DFT results

| formula | system | functional | remark | result |
|---|---|---|---|---|
| amorphous In-Ga-Zn oxide (In:Ga:Zn = 5:1:6) | In atom (bonded to 6 O at 2.07 to 2.35 Å), defect-free, quenched sample 5 | r2SCAN with semicore states | such values missed their lab check, which had only other elements; a learned potential made the glass | quadrupole coupling C_Q of ¹¹⁵In -216 MHz |
| amorphous In-Ga oxide (In:Ga = 3:1) | In atom (bonded to 5 O at 2.08 to 2.25 Å), defect-free, quenched sample 7 | r2SCAN with semicore states | such values missed their lab check, which had only other elements; a learned potential made the glass | quadrupole coupling C_Q of ¹¹⁵In 346 MHz |
| amorphous indium zinc oxide with an atomic In:Zn ratio of 2:1 | In atom (bonded to 6 O; 3.90 Å from the defect) at interstitial H (charge -1; as H on metal; nearest metals In at 1.8 Å, In at 2.1 Å, In at 2.4 Å, Zn at 3.0 Å and Zn at 3.1 Å) | HSE06 on r2SCAN geometries | such values missed their lab check, which had only other elements; a learned potential made the glass; usually not the lowest form at this charge; the sign means little, as η is near 1 | quadrupole coupling C_Q of ¹¹⁵In -199 MHz |
| amorphous indium zinc oxide with an atomic In:Zn ratio of 1:5 | In atom (bonded to 5 O; 2.94 Å from the defect) at an O vacancy (charge +2; the missing O was bonded to 2 In and 2 Zn; nearest metals Zn at 2.3 Å, Zn at 2.4 Å, In at 2.4 Å, In at 2.7 Å and Zn at 2.9 Å) | DFT-r2SCAN | such values missed their lab check, which had only other elements; a learned potential made the glass | quadrupole coupling C_Q of ¹¹⁵In 292 MHz; field-gradient asymmetry η 0.84 |
| a-In–Ga–Zn–O with cation ratio In:Ga:Zn = 4:1:1 | In atom (with a share of the trapped electrons; neighbours O at 2.17, 2.19, 2.19 and 2.27 Å; nearest metal In at 2.99 Å; 1.89 Å from the defect) at an O vacancy with one H 2.9 Å away (charge -1; as H on metal; the missing O was bonded to 3 In and 1 Zn; the metals nearest to the vacant site are In at 1.9 Å, In at 2.1 Å, Zn at 2.2 Å, In at 2.2 Å and In at 3.6 Å) | LAK on r2SCAN geometries | such values missed their lab check, which had only other elements; a learned potential made the glass; it may ionize in a larger cell; metals trap two of the electrons, and in HSE06 such forms are almost never as stable as charge +1 | quadrupole coupling C_Q of ¹¹⁵In 235 MHz; field-gradient asymmetry η 0.60 |
| amorphous indium gallium oxide with an atomic In:Ga ratio of 1:2 | In atom (bonded to 5 O; 2.94 Å from the defect) at an O vacancy (charge +2; the missing O was bonded to 2 In and 1 Ga; nearest metals In at 2.1 Å, Ga at 2.2 Å, In at 2.5 Å, In at 2.9 Å and In at 3.1 Å) | HSE06 on r2SCAN geometries | such values missed their lab check, which had only other elements; a learned potential made the glass; includes a lasting rearrangement of the glass | quadrupole coupling C_Q of ¹¹⁵In 149 MHz |
| amorphous In-Ga oxide (In:Ga = 2:1) | In atom (bonded to 6 O; 3.50 Å from the defect) at an O vacancy holding two H (charge 0; as two H on metals; the missing O was bonded to 1 In and 2 Ga; nearest metals Ga at 2.0 Å, Ga at 2.1 Å, In at 2.4 Å, In at 2.9 Å and Ga at 3.6 Å) | LAK on r2SCAN geometries | such values missed their lab check, which had only other elements; a learned potential made the glass | quadrupole coupling C_Q of ¹¹⁵In -226 MHz |
| amorphous indium gallium oxide with an atomic In:Ga ratio of 1:5 | In atom (bonded to 6 O at 2.03 to 2.43 Å), defect-free, melt-quenched sample 8 | r2SCAN with semicore states | such values missed their lab check, which had only other elements; a learned potential made the glass | quadrupole coupling C_Q of ¹¹⁵In -335 MHz |
| amorphous In-Ga-Zn oxide (In:Ga:Zn = 2:1:3) | In atom (bonded to 5 O at 2.02 to 2.24 Å), defect-free, quenched sample 7 | LAK on r2SCAN geometries | such values missed their lab check, which had only other elements; a learned potential made the glass; the sign means little, as η is near 1 | quadrupole coupling C_Q of ¹¹⁵In -235 MHz |
| a-In–Ga–Zn–O with cation ratio In:Ga:Zn = 3:2:1 | In atom (bonded to 6 O at 2.06 to 2.51 Å), defect-free, melt-quenched sample 6 | r2SCAN with semicore states | such values missed their lab check, which had only other elements; a learned potential made the glass | quadrupole coupling C_Q of ¹¹⁵In -176 MHz |
| glassy In$_{2}$O$_{3}$ | In atom (bonded to 6 O; 3.77 Å from the defect) at an O vacancy with one H 2.1 Å away (charge -1; as H on metal; the missing O was bonded to 3 In; the metals nearest to the vacant site are In at 1.6 Å, In at 1.8 Å, In at 2.1 Å, In at 3.6 Å and In at 3.8 Å) | DFT-r2SCAN | such values missed their lab check, which had only other elements; a learned potential made the glass; it may ionize in a larger cell; metals trap two of the electrons, and in HSE06 such forms are almost never as stable as charge +1 | quadrupole coupling C_Q of ¹¹⁵In 149 MHz; field-gradient asymmetry η 0.55 |
| amorphous indium zinc oxide with an atomic In:Zn ratio of 1:2 | In atom (with a share of the trapped electrons; neighbours O at 2.08, 2.19 and 2.26 Å; nearest metal Zn at 2.62 Å; 3.16 Å from the defect) at interstitial H (charge -1; as a hydroxyl; nearest metals Zn at 2.4 Å, Zn at 2.5 Å, Zn at 2.5 Å, Zn at 2.5 Å and In at 3.1 Å) | HSE06 on r2SCAN geometries | such values missed their lab check, which had only other elements; a learned potential made the glass; it may ionize in a larger cell; metals trap two of the electrons, and in HSE06 such forms are almost never as stable as charge +1; includes a lasting rearrangement of the glass | quadrupole coupling C_Q of ¹¹⁵In -464 MHz; field-gradient asymmetry η 0.44 |
| amorphous In-Zn oxide (In:Zn = 5:1) | In atom (bonded to 5 O at 2.04 to 2.18 Å), defect-free, quenched sample 5 | r2SCAN with semicore states | such values missed their lab check, which had only other elements; a learned potential made the glass | quadrupole coupling C_Q of ¹¹⁵In 186 MHz |
| a-In–Ga–Zn–O with cation ratio In:Ga:Zn = 2:1:2 | In atom (bonded to 5 O at 2.09 to 2.26 Å), defect-free, melt-quenched sample 7 | r2SCAN with semicore states | such values missed their lab check, which had only other elements; a learned potential made the glass | quadrupole coupling C_Q of ¹¹⁵In 162 MHz |
| a-In–Ga–Zn–O with cation ratio In:Ga:Zn = 4:2:3 | In atom (bonded to 5 O; 3.05 Å from the defect) at an O vacancy with one H 2.2 Å away (charge -1; as H on metal; the missing O was bonded to 1 In, 1 Ga and 2 Zn; the metals nearest to the vacant site are Zn at 1.4 Å, Ga at 1.5 Å, Zn at 2.0 Å, In at 2.4 Å and Zn at 3.4 Å) | HSE06 on r2SCAN geometries | such values missed their lab check, which had only other elements; a learned potential made the glass; it may ionize in a larger cell; metals trap two of the electrons, and in HSE06 such forms are almost never as stable as charge +1 | quadrupole coupling C_Q of ¹¹⁵In -206 MHz |
| a-In–Ga–Zn–O with cation ratio In:Ga:Zn = 1:4:1 | In atom (bonded to 5 O; 3.75 Å from the defect) at interstitial H (charge -1; as H on metal; nearest metals Ga at 1.8 Å, In at 1.9 Å, Ga at 2.2 Å, Ga at 3.2 Å and Ga at 3.3 Å) | LAK on r2SCAN geometries | such values missed their lab check, which had only other elements; a learned potential made the glass; usually not the lowest form at this charge; includes a lasting rearrangement of the glass | quadrupole coupling C_Q of ¹¹⁵In 278 MHz |
| a-InGaZnO$_{4}$ (cooling rate 3 K/ps) | In atom (bonded to 5 O; 2.60 Å from the defect) at an O vacancy holding one H (charge -1; as H on metal; the missing O was bonded to 1 In, 1 Ga and 1 Zn; nearest metals Ga at 1.6 Å, In at 1.9 Å, Zn at 1.9 Å, Ga at 3.2 Å and In at 3.5 Å) | DFT-r2SCAN | such values missed their lab check, which had only other elements; a learned potential made the glass; metals trap two of the electrons, and in HSE06 such forms are almost never as stable as charge +1; includes a lasting rearrangement of the glass | quadrupole coupling C_Q of ¹¹⁵In 110 MHz; field-gradient asymmetry η 0.44 |
| a-In–Ga–Zn–O with cation ratio In:Ga:Zn = 1:3:6 | In atom (bonded to 6 O at 2.08 to 2.41 Å), defect-free, melt-quenched sample 6 | r2SCAN with semicore states | such values missed their lab check, which had only other elements; a learned potential made the glass | quadrupole coupling C_Q of ¹¹⁵In -123 MHz |
| amorphous In-Ga-Zn oxide (In:Ga:Zn = 10:1:1) | In atom (bonded to 5 O at 2.10 to 2.21 Å) (the lower in coupling of 2 such), defect-free, quenched sample 7 | r2SCAN with semicore states | such values missed their lab check, which had only other elements; a learned potential made the glass; the sign means little, as η is near 1 | quadrupole coupling C_Q of ¹¹⁵In -163 MHz |
| a-In–Ga–Zn–O with cation ratio In:Ga:Zn = 3:1:2 | In atom (bonded to 5 O; 2.50 Å from the defect) at an O vacancy (charge +2; the missing O was bonded to 3 In; nearest metals In at 2.5 Å, In at 2.6 Å, In at 3.0 Å, Zn at 3.2 Å and Zn at 3.4 Å) | DFT-r2SCAN | such values missed their lab check, which had only other elements; a learned potential made the glass | quadrupole coupling C_Q of ¹¹⁵In 400 MHz; field-gradient asymmetry η 0.18 |
| amorphous In-Ga-Zn oxide (In:Ga:Zn = 3:1:1) | In atom (bonded to 5 O; 2.63 Å from the defect) at an O vacancy (charge +2; the missing O was bonded to 3 In and 1 Zn; nearest metals Zn at 2.1 Å, In at 2.3 Å, In at 2.4 Å, In at 2.6 Å and Ga at 3.8 Å) | DFT-r2SCAN | such values missed their lab check, which had only other elements; a learned potential made the glass | quadrupole coupling C_Q of ¹¹⁵In -276 MHz; field-gradient asymmetry η 0.16 |
| amorphous In-Zn oxide (In:Zn = 1:1) | In atom (bonded to 5 O; 3.65 Å from the defect) at an O vacancy (charge +2; the missing O was bonded to 2 In and 2 Zn; nearest metals In at 2.2 Å, Zn at 2.3 Å, Zn at 2.5 Å, In at 2.7 Å and Zn at 2.9 Å) | DFT-r2SCAN | such values missed their lab check, which had only other elements; a learned potential made the glass; includes a lasting rearrangement of the glass | quadrupole coupling C_Q of ¹¹⁵In 344 MHz; field-gradient asymmetry η 0.44 |
| amorphous In-Ga-Zn oxide (In:Ga:Zn = 2:3:1) | In atom (bonded to 6 O at 2.11 to 2.29 Å), defect-free, quenched sample 3 | LAK on r2SCAN geometries | such values missed their lab check, which had only other elements; a learned potential made the glass | quadrupole coupling C_Q of ¹¹⁵In -154 MHz |
| a-In–Ga–Zn–O with cation ratio In:Ga:Zn = 5:1:3 | In atom (bonded to 6 O at 2.09 to 2.37 Å), defect-free, melt-quenched sample 5 | r2SCAN with semicore states | such values missed their lab check, which had only other elements; a learned potential made the glass | quadrupole coupling C_Q of ¹¹⁵In -282 MHz |
| amorphous In-Ga-Zn oxide (In:Ga:Zn = 1:1:2) | In atom (bonded to 6 O at 2.10 to 2.29 Å), defect-free, quenched sample 8 | LAK on r2SCAN geometries | such values missed their lab check, which had only other elements; a learned potential made the glass | quadrupole coupling C_Q of ¹¹⁵In -152 MHz |